First-principles data

Calculations on the (001) surface of Co₃Ni₂Si₁₀ (space group C2/m) (8.0 Å slab) with LDA yield a surface energy of 2.16 J/m².